HNEt2 adsorbed on α-quartz SiO2(0001) with 9.7 geminal silanols per nm² (coverage 0.70 per nm², reacted: C4H12N (with H from the surface, unbound)) was studied in ωB97M-V//r2SCAN+rVV10 (remark: the same calculation in r2SCAN+rVV10 missed its lab check; other products may be lower), where its reactive adsorption energy relative to the gas-phase molecule (negative = exothermic) equals -0.83 eV.